Calculated properties

1. Hf4ReOs3 (Im-3m), (321) surface: r²SCAN surface energy 3.1 J/m²
2. NbCuAg (P-6m2), (10-12) surface: r²SCAN surface energy 1.9 J/m²
3. CoCuBe2 (P4/mmm), (110) face: r²SCAN surface energy 2.5 J/m²